Computed values

r2SCAN + T-matrix and Boltzmann transport predicts that a B-on-C substitution (B_C) in beta-SiC (1×10²⁰ cm⁻³ of defects in the -1 charge state, neglecting phonon-carrier scattering) (remark: this method missed its lab check on dopants that give free carriers; the change in the bonds probably reaches beyond the atoms calculated) has an average mass-only phonon-defect scattering rate at 2 THz of 0.00012 ns⁻¹, an average mass-only phonon-defect scattering rate at 3 THz of 0.00061 ns⁻¹, an average mass-only phonon-defect scattering rate at 4 THz of 0.0020 ns⁻¹, an average mass-only phonon-defect scattering rate at 6 THz of 0.011 ns⁻¹, an average mass-only phonon-defect scattering rate at 8 THz of 0.049 ns⁻¹ and an average mass-only phonon-defect scattering rate at 12 THz of 0.079 ns⁻¹.

r2SCAN + T-matrix and Boltzmann transport predicts that B on Mg's site in MgO (space group Fm-3m) (charge -1, B relaxed off the site, no free-carrier scattering, 1e20 defects/cm³) (remark: this method missed its lab check on dopants that give free carriers) has an average mass-only phonon-defect scattering rate at 2 THz of 0.026 ns⁻¹, an average mass-only phonon-defect scattering rate at 3 THz of 0.13 ns⁻¹, an average mass-only phonon-defect scattering rate at 4 THz of 0.43 ns⁻¹, an average mass-only phonon-defect scattering rate at 6 THz of 2.2 ns⁻¹, an average mass-only phonon-defect scattering rate at 8 THz of 8.9 ns⁻¹ and an average mass-only phonon-defect scattering rate at 12 THz of 15 ns⁻¹.

r2SCAN + T-matrix and Boltzmann transport predicts that a Se-on-Ge substitution (Se_Ge) in zinc-blende Ge0.5Si0.5 (space group F-43m) (ordered structure, +2 charge state, defect concentration 1×10²⁰ cm⁻³, electron-phonon scattering neglected) (remark: this method missed its lab check on dopants that give free carriers; the real, disordered material conducts heat much less well) has an average mass-only phonon-defect scattering rate at 0.5 THz of 7.4e-05 ns⁻¹, an average mass-only phonon-defect scattering rate at 1 THz of 0.0013 ns⁻¹, an average mass-only phonon-defect scattering rate at 1.5 THz of 0.0079 ns⁻¹, an average mass-only phonon-defect scattering rate at 2 THz of 0.036 ns⁻¹, an average mass-only phonon-defect scattering rate at 3 THz of 0.58 ns⁻¹ and an average mass-only phonon-defect scattering rate at 4 THz of 0.72 ns⁻¹.

PBEsol (partly with r2SCAN force constants) + T-matrix and Boltzmann transport gives P on N's site in wurtzite GaN (space group P63mc) (neutral, 1e20 defects/cm³) (remark: the same calculation in r2SCAN missed its lab check) an average mass-only phonon-defect scattering rate at 1 THz of 0.0028 ns⁻¹, an average mass-only phonon-defect scattering rate at 1.5 THz of 0.014 ns⁻¹, an average mass-only phonon-defect scattering rate at 2 THz of 0.046 ns⁻¹, an average mass-only phonon-defect scattering rate at 3 THz of 0.26 ns⁻¹, an average mass-only phonon-defect scattering rate at 4 THz of 1.2 ns⁻¹ and an average mass-only phonon-defect scattering rate at 6 THz of 1.1 ns⁻¹.

PBEsol (partly with r2SCAN force constants) + T-matrix and Boltzmann transport predicts that a N-on-O substitution (N_O) in cubic In2O3 (Q = +3 e, N_unpaired = 2, off-site relaxation of N, free-carrier scattering omitted, N_defect = 1 x 10^20 cm^-3) (remark: the same calculation in r2SCAN missed its lab check on dopants that give free carriers; leaves out scattering by the defect's spin or reorientation; rough, as an atom is too loosely held to be harmonic) has an average mass-only phonon-defect scattering rate at 0.5 THz of 5e-06 ns⁻¹, an average mass-only phonon-defect scattering rate at 1 THz of 7.6e-05 ns⁻¹, an average mass-only phonon-defect scattering rate at 1.5 THz of 0.00037 ns⁻¹, an average mass-only phonon-defect scattering rate at 2 THz of 0.0012 ns⁻¹, an average mass-only phonon-defect scattering rate at 3 THz of 0.0037 ns⁻¹ and an average mass-only phonon-defect scattering rate at 4 THz of 0.0047 ns⁻¹.

r2SCAN + T-matrix and Boltzmann transport gives a F-on-N substitution (F_N) in cubic BN (space group F-43m) (charge state +1, 1 unpaired electron, free-carrier scattering neglected, defect concentration 1 × 10²⁰ cm⁻³) (remark: this method missed its lab check on dopants that give free carriers; leaves out scattering by the defect's spin or reorientation; rough, as an atom is too loosely held to be harmonic) an average mass-only phonon-defect scattering rate at 3 THz of 0.0036 ns⁻¹, an average mass-only phonon-defect scattering rate at 4 THz of 0.012 ns⁻¹, an average mass-only phonon-defect scattering rate at 6 THz of 0.065 ns⁻¹, an average mass-only phonon-defect scattering rate at 8 THz of 0.23 ns⁻¹, an average mass-only phonon-defect scattering rate at 12 THz of 1.8 ns⁻¹ and an average mass-only phonon-defect scattering rate at 16 THz of 9.0 ns⁻¹.

HSE06 (partly with r2SCAN force constants) + T-matrix and Boltzmann transport predicts that a Sb-on-Al substitution (Sb_Al) in AlAs (charge q = 0, n_def = 1×10²⁰ cm⁻³) (remark: the same calculation in r2SCAN missed its lab check; from a small supercell, whose images affect the defect strongly; the force constants are rough) has an average mass-only phonon-defect scattering rate at 0.5 THz of 0.027 ns⁻¹, an average mass-only phonon-defect scattering rate at 1 THz of 0.59 ns⁻¹, an average mass-only phonon-defect scattering rate at 1.5 THz of 5.7 ns⁻¹, an average mass-only phonon-defect scattering rate at 2 THz of 60 ns⁻¹, an average mass-only phonon-defect scattering rate at 3 THz of 43 ns⁻¹ and an average mass-only phonon-defect scattering rate at 4 THz of 31 ns⁻¹.

HSE06 (partly with r2SCAN force constants) + T-matrix and Boltzmann transport predicts that a Be-on-Si substitution (Be_Si) in β-Si3N4 (space group P63/m) (1×10²⁰ cm⁻³ of defects in the -2 charge state, neglecting phonon-carrier scattering) (remark: the same calculation in r2SCAN missed its lab check on dopants that give free carriers; the change in the bonds probably reaches beyond the atoms calculated; this method makes the pure crystal's conductivity far too high) has an average mass-only phonon-defect scattering rate at 2 THz of 0.056 ns⁻¹, an average mass-only phonon-defect scattering rate at 3 THz of 0.36 ns⁻¹, an average mass-only phonon-defect scattering rate at 4 THz of 0.86 ns⁻¹, an average mass-only phonon-defect scattering rate at 6 THz of 4.5 ns⁻¹, an average mass-only phonon-defect scattering rate at 8 THz of 14 ns⁻¹ and an average mass-only phonon-defect scattering rate at 12 THz of 25 ns⁻¹.

r2SCAN + T-matrix and Boltzmann transport predicts that a Te-on-Sb substitution (Te_Sb) in GaSb (1×10²⁰ cm⁻³ of defects in the +1 charge state, neglecting phonon-carrier scattering) (remark: this method missed its lab check on dopants that give free carriers) has an average mass-only phonon-defect scattering rate at 0.5 THz of 0.00013 ns⁻¹, an average mass-only phonon-defect scattering rate at 1 THz of 0.0031 ns⁻¹, an average mass-only phonon-defect scattering rate at 1.5 THz of 0.049 ns⁻¹, an average mass-only phonon-defect scattering rate at 2 THz of 0.11 ns⁻¹ and an average mass-only phonon-defect scattering rate at 3 THz of 0.029 ns⁻¹.

PBEsol (partly with r2SCAN force constants) + T-matrix and Boltzmann transport gives Mo on Ga's site in zinc-blende GaP (space group F-43m) (charge +1, 2 unpaired electrons, no free-carrier scattering, 1e20 defects/cm³) (remark: the same calculation in r2SCAN missed its lab check on dopants that give free carriers; leaves out scattering by the defect's spin or reorientation; from a small supercell, whose images affect the defect strongly) an average mass-only phonon-defect scattering rate at 0.5 THz of 0.0016 ns⁻¹, an average mass-only phonon-defect scattering rate at 1 THz of 0.032 ns⁻¹, an average mass-only phonon-defect scattering rate at 1.5 THz of 0.24 ns⁻¹, an average mass-only phonon-defect scattering rate at 2 THz of 1.8 ns⁻¹ and an average mass-only phonon-defect scattering rate at 3 THz of 11 ns⁻¹.

PBEsol (partly with r2SCAN force constants) + T-matrix and Boltzmann transport predicts that a P-on-In substitution (P_In) in rhombohedral GaInZnO4 (space group R3m) (ordered structure, +2 charge state, defect concentration 1×10²⁰ cm⁻³, electron-phonon scattering neglected) (remark: the same calculation in r2SCAN missed its lab check on dopants that give free carriers; the real, disordered material conducts heat much less well) has an average mass-only phonon-defect scattering rate at 0.5 THz of 0.0086 ns⁻¹, an average mass-only phonon-defect scattering rate at 1 THz of 0.13 ns⁻¹, an average mass-only phonon-defect scattering rate at 1.5 THz of 0.66 ns⁻¹, an average mass-only phonon-defect scattering rate at 2 THz of 1.4 ns⁻¹, an average mass-only phonon-defect scattering rate at 3 THz of 10 ns⁻¹ and an average mass-only phonon-defect scattering rate at 4 THz of 24 ns⁻¹.

HSE06 (partly with r2SCAN force constants) + T-matrix and Boltzmann transport predicts that K at a substitutional site (K_C) in diamond (C) (1 × 10^20 defects per cm^3, each with charge +1 and 2 unpaired electrons, no phonon scattering by free carriers) (remark: the same calculation in r2SCAN missed its lab check on dopants that give free carriers; leaves out scattering by the defect's spin or reorientation; from a small supercell, whose images affect the defect strongly; rough, as it relaxed to another structure than r2SCAN's; that move may be an artifact of one k-point) has an average mass-only phonon-defect scattering rate at 4 THz of 0.23 ns⁻¹, an average mass-only phonon-defect scattering rate at 6 THz of 1.5 ns⁻¹, an average mass-only phonon-defect scattering rate at 8 THz of 6.8 ns⁻¹, an average mass-only phonon-defect scattering rate at 12 THz of 120 ns⁻¹, an average mass-only phonon-defect scattering rate at 16 THz of 140 ns⁻¹ and an average mass-only phonon-defect scattering rate at 24 THz of 69 ns⁻¹.

PBEsol (partly with r2SCAN force constants) + T-matrix and Boltzmann transport predicts that a C-on-As substitution (C_As) in c-BAs (1×10²⁰ cm⁻³ of defects in the -1 charge state, neglecting phonon-carrier scattering) (remark: the same calculation in r2SCAN missed its lab check on dopants that give free carriers; from a small supercell, whose images affect the defect strongly) has an average mass-only phonon-defect scattering rate at 1.5 THz of 0.16 ns⁻¹, an average mass-only phonon-defect scattering rate at 2 THz of 0.49 ns⁻¹, an average mass-only phonon-defect scattering rate at 3 THz of 2.4 ns⁻¹, an average mass-only phonon-defect scattering rate at 4 THz of 8.9 ns⁻¹, an average mass-only phonon-defect scattering rate at 6 THz of 48 ns⁻¹ and an average mass-only phonon-defect scattering rate at 8 THz of 53 ns⁻¹.

r2SCAN + T-matrix and Boltzmann transport gives a C-on-O substitution (C_O) in m-HfO2 (O_3c site, defect charge -2, N_def = 1×10²⁰ cm⁻³, scattering by carriers omitted) (remark: this method missed its lab check on dopants that give free carriers; the host's anharmonic force constants fit less well than usual) an average mass-only phonon-defect scattering rate at 1.5 THz of 0.00061 ns⁻¹, an average mass-only phonon-defect scattering rate at 2 THz of 0.0018 ns⁻¹, an average mass-only phonon-defect scattering rate at 3 THz of 0.0091 ns⁻¹, an average mass-only phonon-defect scattering rate at 4 THz of 0.058 ns⁻¹, an average mass-only phonon-defect scattering rate at 6 THz of 1.0 ns⁻¹ and an average mass-only phonon-defect scattering rate at 8 THz of 15 ns⁻¹.

HSE06 (partly with r2SCAN force constants) + T-matrix and Boltzmann transport predicts that N on As's site in zinc-blende GaAs (space group F-43m) (neutral, 1e20 defects/cm³) (remark: the same calculation in r2SCAN missed its lab check) has an average mass-only phonon-defect scattering rate at 0.5 THz of 0.0077 ns⁻¹, an average mass-only phonon-defect scattering rate at 1 THz of 0.13 ns⁻¹, an average mass-only phonon-defect scattering rate at 1.5 THz of 0.74 ns⁻¹, an average mass-only phonon-defect scattering rate at 2 THz of 3.8 ns⁻¹, an average mass-only phonon-defect scattering rate at 3 THz of 21 ns⁻¹ and an average mass-only phonon-defect scattering rate at 4 THz of 7.1 ns⁻¹.

PBEsol (partly with r2SCAN force constants) + T-matrix and Boltzmann transport gives a Nb-on-In substitution (Nb_In) in InP (charge state 0, 2 unpaired spins, defect concentration 1e20 cm⁻³) (remark: the same calculation in r2SCAN missed its lab check; leaves out scattering by the defect's spin or reorientation; from a small supercell, whose images affect the defect strongly) an average mass-only phonon-defect scattering rate at 0.5 THz of 0.0022 ns⁻¹, an average mass-only phonon-defect scattering rate at 1 THz of 0.051 ns⁻¹, an average mass-only phonon-defect scattering rate at 1.5 THz of 0.64 ns⁻¹, an average mass-only phonon-defect scattering rate at 2 THz of 4.5 ns⁻¹ and an average mass-only phonon-defect scattering rate at 3 THz of 1.2 ns⁻¹.

HSE06 (partly with r2SCAN force constants) + T-matrix and Boltzmann transport gives an O-on-Sb substitution (O_Sb) in AlSb (charge state -1, off-center O, free-carrier scattering neglected, defect concentration 1×10²⁰ cm⁻³) (remark: the same calculation in r2SCAN missed its lab check on dopants that give free carriers) an average mass-only phonon-defect scattering rate at 0.5 THz of 0.044 ns⁻¹, an average mass-only phonon-defect scattering rate at 1 THz of 0.70 ns⁻¹, an average mass-only phonon-defect scattering rate at 1.5 THz of 4.0 ns⁻¹, an average mass-only phonon-defect scattering rate at 2 THz of 16 ns⁻¹ and an average mass-only phonon-defect scattering rate at 3 THz of 72 ns⁻¹.

r2SCAN + T-matrix and Boltzmann transport predicts that a P-on-Zn substitution (P_Zn) in ZnO (1×10²⁰ cm⁻³ of defects in the +3 charge state, neglecting phonon-carrier scattering) (remark: this method missed its lab check on dopants that give free carriers) has an average mass-only phonon-defect scattering rate at 1.5 THz of 0.23 ns⁻¹, an average mass-only phonon-defect scattering rate at 2 THz of 0.73 ns⁻¹, an average mass-only phonon-defect scattering rate at 3 THz of 7.3 ns⁻¹ and an average mass-only phonon-defect scattering rate at 4 THz of 19 ns⁻¹.

PBEsol (partly with r2SCAN force constants) + T-matrix and Boltzmann transport gives a Na-on-Ga substitution (Na_Ga) in beta-Ga2O3 (octahedral Ga position, defect charge -2, N_defect = 1 x 10^20 cm^-3, carrier scattering of phonons omitted) (remark: the same calculation in r2SCAN missed its lab check on dopants that give free carriers) an average mass-only phonon-defect scattering rate at 1.5 THz of 0.20 ns⁻¹, an average mass-only phonon-defect scattering rate at 2 THz of 0.70 ns⁻¹, an average mass-only phonon-defect scattering rate at 3 THz of 2.4 ns⁻¹, an average mass-only phonon-defect scattering rate at 4 THz of 14 ns⁻¹ and an average mass-only phonon-defect scattering rate at 6 THz of 43 ns⁻¹.

HSE06 (partly with r2SCAN force constants) + T-matrix and Boltzmann transport gives a N-on-O substitution (N_O) in rutile GeO2 (space group P42/mnm) (charge 0, 1 unpaired e⁻, defect conc. 1E20/cm³) (remark: the same calculation in r2SCAN missed its lab check; leaves out scattering by the defect's spin or reorientation) an average mass-only phonon-defect scattering rate at 1.5 THz of 0.00011 ns⁻¹, an average mass-only phonon-defect scattering rate at 2 THz of 0.00034 ns⁻¹, an average mass-only phonon-defect scattering rate at 3 THz of 0.0016 ns⁻¹, an average mass-only phonon-defect scattering rate at 4 THz of 0.0043 ns⁻¹, an average mass-only phonon-defect scattering rate at 6 THz of 0.027 ns⁻¹ and an average mass-only phonon-defect scattering rate at 8 THz of 0.21 ns⁻¹.

PBEsol (partly with r2SCAN force constants) + T-matrix and Boltzmann transport predicts that a C-on-Sn substitution (C_Sn) in tetragonal rutile SnO2 (q = 0, C displaced into an interstitial–vacancy-like geometry, n_def = 1 × 10²⁰ cm⁻³) (remark: the same calculation in r2SCAN missed its lab check) has an average mass-only phonon-defect scattering rate at 1.5 THz of 0.66 ns⁻¹, an average mass-only phonon-defect scattering rate at 2 THz of 2.1 ns⁻¹, an average mass-only phonon-defect scattering rate at 3 THz of 12 ns⁻¹, an average mass-only phonon-defect scattering rate at 4 THz of 37 ns⁻¹, an average mass-only phonon-defect scattering rate at 6 THz of 52 ns⁻¹ and an average mass-only phonon-defect scattering rate at 8 THz of 60 ns⁻¹.

HSE06 (partly with r2SCAN force constants) + T-matrix and Boltzmann transport gives Sn at a substitutional site (Sn_Si) in Si (charge q = 0, n_def = 1×10²⁰ cm⁻³) (remark: the same calculation in r2SCAN missed its lab check) an average mass-only phonon-defect scattering rate at 1 THz of 0.32 ns⁻¹, an average mass-only phonon-defect scattering rate at 1.5 THz of 2.2 ns⁻¹, an average mass-only phonon-defect scattering rate at 2 THz of 12 ns⁻¹, an average mass-only phonon-defect scattering rate at 3 THz of 310 ns⁻¹, an average mass-only phonon-defect scattering rate at 4 THz of 89 ns⁻¹ and an average mass-only phonon-defect scattering rate at 6 THz of 60 ns⁻¹.

r2SCAN + T-matrix and Boltzmann transport predicts that a Co-on-Al substitution (Co_Al) in α-Al2O3 (space group R-3c) (1 × 10^20 defects per cm^3, each with charge -1 and 3 unpaired electrons, no phonon scattering by free carriers) (remark: this method missed its lab check on dopants that give free carriers; leaves out scattering by the defect's spin or reorientation) has an average mass-only phonon-defect scattering rate at 2 THz of 0.11 ns⁻¹, an average mass-only phonon-defect scattering rate at 3 THz of 0.69 ns⁻¹, an average mass-only phonon-defect scattering rate at 4 THz of 3.1 ns⁻¹, an average mass-only phonon-defect scattering rate at 6 THz of 54 ns⁻¹, an average mass-only phonon-defect scattering rate at 8 THz of 78 ns⁻¹ and an average mass-only phonon-defect scattering rate at 12 THz of 35 ns⁻¹.